Compound, Case, Theory, Remark, Result
amorphous Si3N4 with 4.3 NH2 and 4.3 NH per nm², "tetrakis(tert-butoxo)hafnium adsorbed on a full inhibitor layer of acetylacetone (enol) (bound by Hacac + NH2* → C5H7O2* + NH3; 3.4 per nm²), 1.16 nm² cell", transition-state theory on optB88-vdW//r2SCAN+rVV10, not checked against measurements; crowded by its periodic images; one patch of a glass that a learned potential made; the slab has a lower form; with estimated vibrations, activation energy for molecular desorption from the Arrhenius equation at 250 °C 1.28 eV; log10(k_des/s⁻¹) for molecular desorption at 150 °C 5.5; log10(k_des/s⁻¹) for molecular desorption at 250 °C 8.5; log10(k_des/s⁻¹) for molecular desorption at 350 °C 10.4
bare TiN(100), "MoCl5 adsorbed on a full inhibitor layer of aniline (bound by aniline → C6H6N* + ½ H2; 4.5 per nm²), 1.78 nm² cell", transition-state theory on r2SCAN+rVV10, "not checked against measurements; it binds more strongly between the inhibitors; its electronic state is in doubt; the adsorbed precursor is ionized, so this holds only at about one per cell; with estimated vibrations", activation energy for molecular desorption from the Arrhenius equation at 400 °C 1.07 eV; log10 of the prefactor of molecular desorption in s⁻¹ at 400 °C 16.8; log10(k_des/s⁻¹) for molecular desorption at 250 °C 6.5; log10(k_des/s⁻¹) for molecular desorption at 400 °C 8.8; log10(k_des/s⁻¹) for molecular desorption at 550 °C 10.3
clean Mo(110) surface, "MoO2Cl2 adsorbed on a full inhibitor layer of trimethoxy(propyl)silane (bound by Si(nPr)(OMe)3 → SiC5H13O2* + CH2O* + ½ H2; 2.0 per nm²), 1.54 nm² cell", transition-state theory on rev-vdW-DF2//r2SCAN+rVV10, "not checked against measurements; it binds more strongly between the inhibitors; the adsorbed precursor is ionized, so this holds only at about one per cell; with estimated vibrations", activation energy for molecular desorption from the Arrhenius equation at 400 °C 0.79 eV; log10(k_des/s⁻¹) for molecular desorption at 250 °C 8.8; log10(k_des/s⁻¹) for molecular desorption at 400 °C 10.5; log10(k_des/s⁻¹) for molecular desorption at 550 °C 11.6
amorphous SiO2 with 4.1 OH per nm², "methoxo(methyl)bis(methylcyclopentadienyl)hafnium adsorbed on a full inhibitor layer of acetic acid (bound by AcOH + OH* → C2H3O2* + H2O; 3.4 per nm²), 1.45 nm² cell", transition-state theory on rev-vdW-DF2//r2SCAN+rVV10, not checked against measurements; one patch of a glass that a learned potential made; the slab has a lower form; with estimated vibrations, activation energy for molecular desorption from the Arrhenius equation at 250 °C 0.65 eV; log10(k_des/s⁻¹) for molecular desorption at 150 °C 11.0; log10(k_des/s⁻¹) for molecular desorption at 250 °C 12.5
amorphous TiO2 with 4.1 OH per nm², "bis(tert-butylimido)bis(dimethylamido)molybdenum adsorbed, 1.46 nm² cell", transition-state theory on r2SCAN+rVV10, not checked against measurements; one patch of a glass that a learned potential made, activation energy for molecular desorption from the Arrhenius equation at 250 °C 1.69 eV; log10 of the prefactor of molecular desorption in s⁻¹ at 250 °C 24.5; log10(k_des/s⁻¹) for molecular desorption at 150 °C 4.4; log10(k_des/s⁻¹) for molecular desorption at 250 °C 8.2; log10(k_des/s⁻¹) for molecular desorption at 350 °C 10.8; log10(k_des/s⁻¹) for molecular desorption at 450 °C 12.7
"disordered RuO2 layer on Ru(0001), with 3.8 OH per nm² (a model of ruthenium's native oxide)", "TiCl4 adsorbed, 1.57 nm² cell", transition-state theory on r2SCAN+rVV10, not checked against measurements; a structure isn't fully relaxed; one patch of a glass that a learned potential made; the reference surface relaxed to a lower form, activation energy for molecular desorption from the Arrhenius equation at 250 °C 2.11 eV; log10 of the prefactor of molecular desorption in s⁻¹ at 250 °C 17.2; log10(k_des/s⁻¹) for molecular desorption at 150 °C -8.0; log10(k_des/s⁻¹) for molecular desorption at 250 °C -3.1; log10(k_des/s⁻¹) for molecular desorption at 350 °C 0.1; log10(k_des/s⁻¹) for molecular desorption at 450 °C 2.4
clean Ru(0001) surface, "RuO4 adsorbed on a full inhibitor layer of benzaldehyde (bound by benzaldehyde → C7H5O* + ½ H2; 2.5 per nm²), less one molecule per cell,, 1.57 nm² cell", transition-state theory on rev-vdW-DF2//r2SCAN+rVV10, "not checked against measurements; the adsorbed precursor has a lower state, perhaps behind a barrier; with estimated vibrations", activation energy for molecular desorption from the Arrhenius equation at 250 °C 3.80 eV; log10(k_des/s⁻¹) for molecular desorption at 150 °C -27.6; log10(k_des/s⁻¹) for molecular desorption at 250 °C -18.9; log10(k_des/s⁻¹) for molecular desorption at 350 °C -13.0
pristine amorphous HfO2, "MoCl5 adsorbed on a full inhibitor layer of butanethiol (bound by BuSH → C4H9S* + H*; 0.8 per nm²), 1.19 nm² cell", transition-state theory on HSE06-D3(BJ)//r2SCAN+rVV10, not checked against measurements; one patch of a glass that a learned potential made; with estimated vibrations, activation energy for molecular desorption from the Arrhenius equation at 400 °C 2.79 eV; log10(k_des/s⁻¹) for molecular desorption at 250 °C -10.1; log10(k_des/s⁻¹) for molecular desorption at 400 °C -4.1; log10(k_des/s⁻¹) for molecular desorption at 550 °C -0.3
a-Al2O3 slab with 7.2 surface OH per nm², "bis(tert-butylimido)bis(dimethylamido)molybdenum adsorbed on a full inhibitor layer of (dimethylamino)trimethylsilane (bound by SiMe3(NMe2) + H* → SiC3H9* + C2H7N; 2.7 per nm²), 1.11 nm² cell", transition-state theory on optB88-vdW//r2SCAN+rVV10, not checked against measurements; crowded by its periodic images; one patch of a glass that a learned potential made; the slab has a lower form; with estimated vibrations, activation energy for molecular desorption from the Arrhenius equation at 250 °C 1.17 eV; log10(k_des/s⁻¹) for molecular desorption at 150 °C 5.7; log10(k_des/s⁻¹) for molecular desorption at 250 °C 8.4; log10(k_des/s⁻¹) for molecular desorption at 350 °C 10.2
clean Cu(111) surface, "dichlorobis(cyclopentadienyl)hafnium adsorbed on a full inhibitor layer of aniline (bound by aniline → C6H6N* + ½ H2; 5.4 per nm²), less one molecule per cell,, 1.48 nm² cell", transition-state theory on optB88-vdW//r2SCAN+rVV10, not checked against measurements; with estimated vibrations, activation energy for molecular desorption from the Arrhenius equation at 250 °C 0.72 eV; log10(k_des/s⁻¹) for molecular desorption at 150 °C 9.0; log10(k_des/s⁻¹) for molecular desorption at 250 °C 10.7; log10(k_des/s⁻¹) for molecular desorption at 350 °C 11.8
"a-Si2N2O with NH2, OH and NH surface densities of 1.7, 3.4 and 3.4 nm⁻²", "Mo(CO)6 adsorbed, 1.18 nm² cell", transition-state theory on ωB97M-V//r2SCAN+rVV10, not checked against measurements; one patch of a glass that a learned potential made; the slab has a lower form, activation energy for molecular desorption from the Arrhenius equation at 250 °C 0.57 eV; log10(k_des/s⁻¹) for molecular desorption at 150 °C 10.1; log10(k_des/s⁻¹) for molecular desorption at 250 °C 11.4; log10(k_des/s⁻¹) for molecular desorption at 350 °C 12.3; log10(k_des/s⁻¹) for molecular desorption at 450 °C 12.9
a-Ta2O5 slab with 4.7 surface OH per nm², "H2O adsorbed on a full inhibitor layer of acetic acid (bound by AcOH + OH* → C2H3O2* + H2O; 3.9 per nm²), 1.27 nm² cell", transition-state theory on HSE06-D3(BJ)//r2SCAN+rVV10, r2SCAN+rVV10 missed its lab check on layers' densities and losses; includes a rearrangement of the surface; one patch of a glass that a learned potential made; the reference surface relaxed to a lower form; the slab has a lower form, activation energy for molecular desorption from the Arrhenius equation at 250 °C 1.00 eV; log10(k_des/s⁻¹) for molecular desorption at 150 °C 5.5; log10(k_des/s⁻¹) for molecular desorption at 250 °C 7.7; log10(k_des/s⁻¹) for molecular desorption at 350 °C 9.3; log10(k_des/s⁻¹) for molecular desorption at 450 °C 10.3
amorphous WO3 with 4.1 OH/nm² (model of the native oxide on W), "MoO2Br2 adsorbed, 1.46 nm² cell", transition-state theory on HSE06-D3(BJ)//r2SCAN+rVV10, not checked against measurements; one patch of a glass that a learned potential made, activation energy for molecular desorption from the Arrhenius equation at 250 °C 0.61 eV; log10(k_des/s⁻¹) for molecular desorption at 150 °C 9.9; log10(k_des/s⁻¹) for molecular desorption at 250 °C 11.3; log10(k_des/s⁻¹) for molecular desorption at 350 °C 12.3; log10(k_des/s⁻¹) for molecular desorption at 450 °C 12.9
clean W(110) surface, "tetrakis(dimethylamido)hafnium adsorbed on a full inhibitor layer of p-toluidine (bound by toluidine → C7H8N* + ½ H2; 2.0 per nm²), 1.48 nm² cell", transition-state theory on r2SCAN+rVV10, not checked against measurements; with estimated vibrations, activation energy for molecular desorption from the Arrhenius equation at 250 °C 0.87 eV; log10 of the prefactor of molecular desorption in s⁻¹ at 250 °C 19.1; log10(k_des/s⁻¹) for molecular desorption at 150 °C 8.7; log10(k_des/s⁻¹) for molecular desorption at 250 °C 10.7; log10(k_des/s⁻¹) for molecular desorption at 350 °C 12.1
"Co native oxide surface model: wurtzite CoO(0001), 5.7 OH/nm², all bridging", "MoO2Cl2 adsorbed on a full inhibitor layer of acetic acid (bound by AcOH + OH* → C2H3O2* + H2O; 5.7 per nm²), less one molecule per cell,, 1.40 nm² cell", transition-state theory on optB88-vdW//r2SCAN+rVV10, not checked against measurements; this method nearly closes the oxide's gap; with estimated vibrations, activation energy for molecular desorption from the Arrhenius equation at 400 °C 1.87 eV; log10(k_des/s⁻¹) for molecular desorption at 250 °C -0.8; log10(k_des/s⁻¹) for molecular desorption at 400 °C 3.3; log10(k_des/s⁻¹) for molecular desorption at 550 °C 5.8
clean Pt(111) surface, "tricarbonyl(trimethylenemethane)ruthenium adsorbed on a full inhibitor layer of bis(dimethylamino)dimethylsilane (bound by SiMe2(NMe2)2 → SiC6H17N2* + ½ H2; 1.2 per nm²), less one molecule per cell,, 1.67 nm² cell", transition-state theory on rev-vdW-DF2//r2SCAN+rVV10, not checked against measurements; with estimated vibrations, activation energy for molecular desorption from the Arrhenius equation at 250 °C 3.35 eV; log10(k_des/s⁻¹) for molecular desorption at 150 °C -21.1; log10(k_des/s⁻¹) for molecular desorption at 250 °C -13.4; log10(k_des/s⁻¹) for molecular desorption at 350 °C -8.3
a-InGaZnO4 slab with 6.9 surface OH per nm², "MoO2Cl2 adsorbed on a full inhibitor layer of (dimethylamino)trimethylsilane (bound by SiMe3(NMe2) + H* → SiC3H9* + C2H7N; 3.4 per nm²), less one molecule per cell,, 1.16 nm² cell", transition-state theory on HSE06-D3(BJ)//r2SCAN+rVV10, not checked against measurements; one patch of a glass that a learned potential made; the slab has a lower form; with estimated vibrations, activation energy for molecular desorption from the Arrhenius equation at 400 °C 1.41 eV; log10(k_des/s⁻¹) for molecular desorption at 250 °C 3.3; log10(k_des/s⁻¹) for molecular desorption at 400 °C 6.4; log10(k_des/s⁻¹) for molecular desorption at 550 °C 8.3
"OH-covered Cu2O(100) (5.6 bridging OH per nm²), a model for native Cu oxide", "bis(cyclopentadienyl)dihydridomolybdenum adsorbed, 1.43 nm² cell", transition-state theory on optB88-vdW//r2SCAN+rVV10, not checked against measurements, activation energy for molecular desorption from the Arrhenius equation at 250 °C 0.95 eV; log10(k_des/s⁻¹) for molecular desorption at 150 °C 5.7; log10(k_des/s⁻¹) for molecular desorption at 250 °C 7.9; log10(k_des/s⁻¹) for molecular desorption at 350 °C 9.4; log10(k_des/s⁻¹) for molecular desorption at 450 °C 10.4
bare Co(0001), "WCl5 adsorbed, 0.84 nm² cell", transition-state theory on optB88-vdW//r2SCAN+rVV10, not checked against measurements; its electronic state is in doubt, activation energy for molecular desorption from the Arrhenius equation at 250 °C 3.60 eV; log10(k_des/s⁻¹) for molecular desorption at 150 °C -24.8; log10(k_des/s⁻¹) for molecular desorption at 250 °C -16.6; log10(k_des/s⁻¹) for molecular desorption at 350 °C -11.1; log10(k_des/s⁻¹) for molecular desorption at 450 °C -7.1